α-quartz SiO2 [P3221], interstitial H next to interstitial O, net spin 1 μB at charge 0 and 0 μB at charge -1, in a metastable form at charge -1 | r2SCAN | ΔQ in the one-dimensional configuration coordinate diagram (0/-1): 3.08 amu^½ Å | maximum atomic displacement between charge states 0 and -1: 0.53 Å